When otavite (CdCO₃) (-1.2% biaxial strain in the (10-10) plane) is calculated with DFT-PBE, the elastic strain energy is 1.561 meV/atom and the mean in-plane normal stress in the tension-positive convention is -1.499 GPa.

When SiPbN₂F₂ in Cmmm is calculated with DFT (LDA), the volume per atom is 11.6 Å³ per atom.

When Pt₃Al in Pm-3m (on the lattice of Pt3Ga) is calculated with DFT-PBE, the density of states within about 0.2 eV of the Fermi energy is 0.720 states/eV per atom, the Fermi velocity averaged over the Fermi surface is 3.695 10⁵ m/s, the Hill shear modulus is 85.33 GPa, the E_VRH is 224.8 GPa, the single-crystal elastic constant C11 is 291.6 GPa and the single-crystal elastic constant C12 is 161.7 GPa.

When Sr₂GaNbO₆ in P4/mmm is calculated with SevenNet-l3i5 (machine-learned potential), the K_0 is 153 GPa.

When L12 Fe₃Ni in Pm-3m is calculated with DFT-PBE, the total magnetic moment per atom is 1.66 μB per atom.

When Li₂PtC₂ in P-3m1 (-0.5% uniaxial strain along [11-20]) is calculated with DFT (r2SCAN) (remark: doubtful: the gap is so narrow that the bands may be crossed or inverted), the calculated E_g^dir is 0.201 eV.

When VTaO₄ in Cmmm (+2.4% uniaxial strain along [001]) is calculated with DFT-PBE, the volume per atom is 11.4 Å³ per atom.

When ordered Mg₀.₂₅Cd₀.₅Zn₀.₂₅S in Pm (-1.2% biaxial strain in the (001) plane) is calculated with DFT-PBEsol, the hole effective mass (harmonic mean over directions) is 0.455 m_0, the elastic strain energy is 1.838 meV/atom and the mean in-plane normal stress in the tension-positive convention is -1.079 GPa.

When PbZrO₃ in Pm-3m (on the lattice of PbTiO3) is calculated with DFT-PBE, the K_0 is 301 GPa. When unstrained PbZrO3 (Pbam) is measured, the bulk modulus is 102 GPa.

We ran PET-OMat-S (machine-learned potential) on Cu₆S₅Te in P3m1 and found that its volume per atom is 18.7 Å³ per atom.

When ordered Sr₀.₅Ca₀.₅Al₂Si₂ in P2/m (-1% biaxial strain in the (001) plane) is calculated with DFT-PBEsol (remark: doubtful), the density of states within about 0.2 eV of the Fermi energy is 0.112 states/eV per atom.

When In₅Ga₂PAs₆ in R3m (+0.75% biaxial strain in the (0001) plane) is calculated with DFT-PBEsol, the strain along the (0001) plane normal is -0.426 %.

We ran EAM (force field) on Fe₃Pb₂ in R-3m (remark: without LO-TO splitting) and found that its maximum zone-center phonon frequency (no LO-TO splitting) is 241 cm⁻¹.

When FeSe in P6₃/mmc (spins alternating (0001) planes) is calculated with DFT-PBEsol (remark: doubtful), the maximum atom-resolved spin moment is 0.000 μB.

When WS₃ in P4/ncc is calculated with DFT-PBEsol, the volume per atom is 24.0 Å³ per atom.

When Sn4ZnS5 in I4/mmm is calculated with BLYP, the average electron effective mass is 0.32 m_0.